Simulation summary

rev-vdW-DF2 predicts that the band of the symmetric C-H stretch of CH3 bonded to C (3 modes per cell) at the reacting site after the step O-H* + Hf(NEtMe)4 → O-Hf(NEtMe)3* + HNEtMe on silicon (100)-(2×1) surface with one OH group and one hydrogen atom per dimer and the groups lined up on one side of the row (A<sub>cell</sub> = 1.2 nm²) (remark: the product may have lower forms) has an intensity-weighted mean harmonic frequency of 2933 cm⁻¹.

r2SCAN+rVV10 predicts that adsorbed B<sub>2</sub>H<sub>6</sub> on bare Pt(111) (coverage 0.94 per nm², reacted: split into B2H3 (on Pt) and 3 × H (on Pt), 4 B-H bonds opened) (remark: this method missed its lab check) has a reactive adsorption energy E<sub>ads</sub> vs. gas-phase adsorbate (more negative = stronger binding) of -3.20 eV.

RPBE//rev-vdW-DF2 gives the (111) surface of HfSi (Pnma) (outer planes as cut: Hf/Hf/Si/Hf at depths of 0.0/0.3/0.6/0.7 Å, axes: 6.9 × 3.8 × 5.2 Å) (remark: not checked against measurements) a specific surface energy (at mid-range chemical potentials) of 2.35 J/m².

optB88-vdW//r2SCAN+rVV10 predicts that the reaction [C2H6N]* + MoCp2H2 → H* + [C2H6N]MoH(C5H5)2 (MoCp2H2 = bis(cyclopentadienyl)dihydridomolybdenum) at a full inhibitor layer of bis(dimethylamino)dimethylsilane (bound by SiMe2(NMe2)2 → SiC4H12N* + C2H6N*; 1.1 per nm²) on bare TiN(100) (1.78 nm² cell) (remark: not checked against measurements) has an energy of the separated products relative to the separated reactants of 1.34 eV.

r2SCAN+rVV10 gives one Mo atom on free-standing monolayer 1H-MoSe2 with O in place of one Se of the upper face (where it lands from above) (remark: this method missed its lab check) an out-of-plane position relative to the sheet center plane of 2.27 angstrom.

GGA-PBEsol predicts that monoclinic (P21/c) Hf0.5Zr0.5O2 with Si on 6.25% of the cation sites (clamped to the polar phase's (111) plane at -1% biaxial strain, in its own lowest orientation, one quasi-random Hf15Zr15Si2O64 cell) (remark: not checked against measurements; the monoclinic phase is strongly distorted) has a shortest cell edge in the pseudocubic setting of 5.023 angstrom, a pseudocubic lattice parameter b<sub>pc</sub>, with a<sub>pc</sub> ≤ b<sub>pc</sub> ≤ c<sub>pc</sub> of 5.154 angstrom and a pseudocubic long-axis length of 5.376 angstrom.

rev-vdW-DF2 gives Sn(tBu)(NMe2)3 adsorbed on bare Cu(111) (molecular adsorption, coverage 0.67 nm⁻²) (remark: partly dissociated, with a bond stretched by over 18%; at best metastable, as a reacted form is lower in r2SCAN+rVV10) a shortest adsorbate–surface Sn–Cu distance of 2.60 angstrom.

r²SCAN gives an extra O atom in amorphous W4N (in one cell, at the highest saddle of the easiest endless path, with nearby atoms W 1.91, W 1.99, W 2.04 Å away, without zero-point energy) (remark: not checked against measurements; for H in metallic glasses such barriers are mostly above the measured ones; a learned potential made the glass) an activation energy for permeation per atom relative to triplet O<sub>2</sub> gas of -0.56 eV and a diffusivity activation energy (E<sub>a</sub>) of 2.39 eV.

r2SCAN+rVV10 gives a C atom (in a molecule with no bond to the surface; bonded to H, 2 C and Ru; one of 10 alike) of intact adsorbed RuCp2 on OH-terminated α-cristobalite SiO<sub>2</sub>(101) bearing 4.9 single Si–OH groups per square nanometer (adsorbate coverage of 0.61 per nm²) a d(C–H) of 1.08 angstrom, a r(C-C) of 1.43 angstrom, a d(C–Ru) of 2.17 angstrom and a height above the topmost non-hydrogen atom of the adsorbate-free surface of 3.9 angstrom.

RPBE//rev-vdW-DF2 gives CHCO* → CH* + CO* on Ru(10-11) an activation energy from the adsorbed reactant of 0.18 eV.

transition-state theory on rev-vdW-DF2//r2SCAN+rVV10 predicts that MoCl5 adsorbed on a full inhibitor layer of bis(dimethylamino)dimethylsilane (bound by SiMe2(NMe2)2 → SiC6H17N2* + ½ H2; 2.0 per nm²) on bare molybdenum(110) (surface cell area 1.54 nm², p = 10 Pa) (remark: not checked against measurements; the adsorbed precursor is ionized, so this holds only at about one per cell; with estimated vibrations) has a log10 of the equilibrium fractional coverage of the molecular (non-dissociated) precursor state at 400 °C, ignoring its reactions of 0.0.

r2SCAN with semicore states predicts that an O atom (bonded to 3 In and 1 Ga at 1.95 to 2.22 Å) in amorphous In-Ga-Zn oxide (In:Ga:Zn = 1:2:1) (defect-free, quenched sample 3) (remark: such values missed their lab check; a learned potential made the glass) has a ¹⁷O quadrupole coupling constant (C_Q) of 1.58 MHz.